crystal; system; method; remark; result
amorphous mixed oxide of indium, gallium and zinc in the atomic proportions 1:3:2; "Ga atom (bonded to 4 O; 3.58 Å from the defect) at an O vacancy holding one H (charge -1; as H on metal; the missing O was bonded to 2 In and 1 Ga; nearest metals In at 1.4 Å, In at 1.8 Å, Ga at 2.3 Å, Zn at 3.4 Å and Zn at 3.4 Å)"; r2SCAN meta-GGA; "such values missed their lab check; a learned potential made the glass; metals trap two of the electrons, and in HSE06 such forms are almost never as stable as charge +1; the sign means little, as η is near 1"; "NQCC C_Q for Ga-71 14.1 MHz; electric field gradient asymmetry parameter 0.97"
amorphous Ga-Zn mixed oxide with a molar Ga-to-Zn ratio of 5:1; "Ga atom (with a share of the trapped electrons; neighbours O at 1.83, 1.88 and 1.98 Å; nearest metal Ga at 2.44 Å; 1.7 Å from the defect) at an O vacancy holding one H (charge -1; as H on metal; the missing O was bonded to 3 Ga; nearest metals Ga at 1.5 Å, Ga at 1.7 Å, Ga at 1.9 Å, Ga at 3.3 Å and Ga at 3.5 Å)"; r2SCAN meta-GGA; "such values missed their lab check; a learned potential made the glass; metals trap two of the electrons, and in HSE06 such forms are almost never as stable as charge +1"; "NQCC C_Q for Ga-71 27.2 MHz; electric field gradient asymmetry parameter 0.58"
amorphous mixed oxide of indium, gallium and zinc in the atomic proportions 2:2:1; "Ga atom (bonded to 5 O; 3.98 Å from the defect) at interstitial H (charge +1; as a hydroxyl; nearest metals Zn at 2.5 Å, Zn at 2.6 Å, Ga at 2.7 Å, In at 2.7 Å and In at 2.9 Å)"; LAK on r2SCAN geometries; "such values missed their lab check; a learned potential made the glass"; NQCC C_Q for Ga-71 -17.2 MHz
amorphous InGaZnO4 with a low mass density of 5.24 g cm⁻³; "Ga atom (bonded to 5 O; to 4 O without the defect; 2.96 Å from the defect) at interstitial H (charge -1; as a hydroxyl; nearest metals Zn at 2.7 Å, In at 2.7 Å, Ga at 3.0 Å, Ga at 3.1 Å and In at 3.2 Å)"; r2SCAN meta-GGA; "such values missed their lab check; a learned potential made the glass; metals trap two of the electrons, and in HSE06 such forms are almost never as stable as charge +1; includes a lasting rearrangement of the glass; the sign means little, as η is near 1"; "NQCC C_Q for Ga-71 15.9 MHz; electric field gradient asymmetry parameter 0.97"
amorphous Ga-Zn mixed oxide with a molar Ga-to-Zn ratio of 2:1; Ga atom (bonded to 4 O at 1.79 to 1.95 Å), melt-quench model no. 1, without defects; LAK on r2SCAN geometries; "such values missed their lab check; a learned potential made the glass"; NQCC C_Q for Ga-71 15.5 MHz
amorphous In-Ga oxide (In:Ga = 1:1); "Ga atom (bonded to 4 O; 2.65 Å from the defect) at an O vacancy (charge +2; the missing O was bonded to 1 In and 2 Ga; nearest metals Ga at 1.9 Å, In at 2.5 Å, Ga at 2.7 Å, In at 3.4 Å and Ga at 3.5 Å)"; HSE06 on r2SCAN geometries; "such values missed their lab check; a learned potential made the glass; includes a lasting rearrangement of the glass"; NQCC C_Q for Ga-71 -24.8 MHz
amorphous mixed oxide of indium, gallium and zinc in the atomic proportions 3:1:1; "Ga atom (bonded to 4 O; 3.45 Å from the defect) at an O vacancy (charge +2; the missing O was bonded to 2 In and 2 Zn; nearest metals Zn at 2.2 Å, In at 2.4 Å, In at 2.5 Å, Zn at 2.7 Å and Ga at 3.4 Å)"; r2SCAN meta-GGA; "such values missed their lab check; a learned potential made the glass; the sign means little, as η is near 1"; "NQCC C_Q for Ga-71 22.6 MHz; electric field gradient asymmetry parameter 1"
amorphous mixed oxide of indium, gallium and zinc in the atomic proportions 2:1:1; Ga atom (bonded to 4 O at 1.81 to 1.87 Å), melt-quench model no. 3, without defects; LAK on r2SCAN geometries; "such values missed their lab check; a learned potential made the glass"; NQCC C_Q for Ga-71 12.2 MHz
amorphous In-Ga oxide (In:Ga = 3:1); Ga atom (bonded to 4 O at 1.81 to 1.90 Å) (the lower in coupling of 2 such), defect-free, quenched sample 2; r2SCAN with semicore states; "such values missed their lab check; a learned potential made the glass"; NQCC C_Q for Ga-71 -12.2 MHz
amorphous In-Ga mixed oxide with a molar In-to-Ga ratio of 1:5; "Ga atom (bonded to 5 O; 3.85 Å from the defect) at an O vacancy holding one H (charge -1; as H on metal; the missing O was bonded to 1 In and 3 Ga; nearest metals Ga at 1.5 Å, Ga at 2.1 Å, Ga at 2.1 Å, In at 2.3 Å and In at 3.5 Å)"; HSE06 on r2SCAN geometries; "such values missed their lab check; a learned potential made the glass; metals trap two of the electrons, and in HSE06 such forms are almost never as stable as charge +1; the sign means little, as η is near 1"; NQCC C_Q for Ga-71 -12.9 MHz
amorphous mixed oxide of indium, gallium and zinc in the atomic proportions 4:2:3; "Ga atom (bonded to 5 O; 3.86 Å from the defect) at interstitial H (charge -1; as H on metal; nearest metals In at 1.8 Å, Ga at 2.3 Å, Ga at 2.7 Å, Zn at 2.8 Å and Zn at 3.0 Å)"; LAK on r2SCAN geometries; "such values missed their lab check; a learned potential made the glass; usually not the lowest form at this charge"; NQCC C_Q for Ga-71 10.1 MHz
amorphous mixed oxide of indium, gallium and zinc in the atomic proportions 2:1:2; "Ga atom (bonded to 4 O; 3.51 Å from the defect) at an O vacancy (charge 0; the missing O was bonded to 3 In and 1 Ga; nearest metals Ga at 1.6 Å, In at 1.9 Å, In at 2.4 Å, In at 2.4 Å and Ga at 3.5 Å)"; r2SCAN meta-GGA; "such values missed their lab check; a learned potential made the glass; the sign means little, as η is near 1"; "NQCC C_Q for Ga-71 22.8 MHz; electric field gradient asymmetry parameter 0.90"
amorphous In-Ga mixed oxide with a molar In-to-Ga ratio of 1:2; Ga atom (bonded to 4 O at 1.81 to 1.88 Å) (the higher in coupling of 2 such), melt-quench model no. 1, without defects; r2SCAN meta-GGA; "such values missed their lab check; a learned potential made the glass"; "NQCC C_Q for Ga-71 -11.4 MHz; electric field gradient asymmetry parameter 0.78"
amorphous Ga-Zn mixed oxide with a molar Ga-to-Zn ratio of 1:1; "Ga atom (bonded to 4 O; 3.57 Å from the defect) at interstitial H (charge -1; as H on metal; nearest metals Zn at 1.6 Å, Ga at 2.2 Å, Ga at 2.4 Å, Ga at 2.9 Å and Ga at 3.0 Å)"; LAK on r2SCAN geometries; "such values missed their lab check; a learned potential made the glass; usually not the lowest form at this charge; the sign means little, as η is near 1"; NQCC C_Q for Ga-71 13.7 MHz
amorphous In-Ga-Zn oxide (In:Ga:Zn = 1:4:1); Ga atom (bonded to 5 O at 1.88 to 2.03 Å), defect-free, quenched sample 1; r2SCAN with semicore states; "such values missed their lab check; a learned potential made the glass"; NQCC C_Q for Ga-71 -14.5 MHz
amorphous mixed oxide of indium, gallium and zinc in the atomic proportions 4:1:1; "Ga atom (bonded to 4 O; 2.35 Å from the defect) at interstitial H (charge -1; as a hydroxyl; nearest metals Ga at 2.3 Å, In at 2.4 Å, In at 2.6 Å, Zn at 2.7 Å and In at 2.7 Å)"; HSE06 on r2SCAN geometries; "such values missed their lab check; a learned potential made the glass; metals trap two of the electrons, and in HSE06 such forms are almost never as stable as charge +1"; NQCC C_Q for Ga-71 -22.5 MHz
Ga2O3 in the amorphous phase; "Ga atom (bonded to 4 O; 3.56 Å from the defect) at interstitial H (charge +1; as a hydroxyl; nearest metals Ga at 2.5 Å, Ga at 2.7 Å, Ga at 2.8 Å, Ga at 2.8 Å and Ga at 2.8 Å)"; HSE06 on r2SCAN geometries; "such values missed their lab check; a learned potential made the glass"; NQCC C_Q for Ga-71 -11.9 MHz
amorphous mixed oxide of indium, gallium and zinc in the atomic proportions 3:1:2; "Ga atom (bonded to 4 O; 2.92 Å from the defect) at interstitial H (charge -1; as a hydroxyl; nearest metals In at 2.7 Å, In at 2.8 Å, In at 2.8 Å, Ga at 2.9 Å and Zn at 3.3 Å)"; r2SCAN meta-GGA; "such values missed their lab check; a learned potential made the glass; it may ionize in a larger cell; metals trap two of the electrons, and in HSE06 such forms are almost never as stable as charge +1"; "NQCC C_Q for Ga-71 9.5 MHz; electric field gradient asymmetry parameter 0.38"
amorphous mixed oxide of indium, gallium and zinc in the atomic proportions 5:1:6; Ga atom (bonded to 5 O at 1.89 to 1.99 Å), melt-quench model no. 3, without defects; r2SCAN meta-GGA; "such values missed their lab check; a learned potential made the glass; the sign means little, as η is near 1"; "NQCC C_Q for Ga-71 -12.7 MHz; electric field gradient asymmetry parameter 0.93"
amorphous mixed oxide of indium, gallium and zinc in the atomic proportions 1:2:1; "Ga atom (neighbours O at 1.83, 1.87 and 1.91 Å; H at 1.53 Å; nearest metal Ga at 3.13 Å; 1.53 Å from the defect) at an O vacancy holding one H (charge -1; as H on metal; the missing O was bonded to 1 In, 2 Ga and 1 Zn; nearest metals Ga at 1.6 Å, In at 1.8 Å, Ga at 2.1 Å, Zn at 2.6 Å and Zn at 3.6 Å)"; LAK on r2SCAN geometries; "such values missed their lab check; a learned potential made the glass; metals trap two of the electrons, and in HSE06 such forms are almost never as stable as charge +1"; "NQCC C_Q for Ga-71 -28.8 MHz; electric field gradient asymmetry parameter 0.20"